{"compound": "ZrRuCoAl", "space_group": "F-43m", "method": "HSE06 hybrid DFT", "volume [Å³ per atom]": 14.4}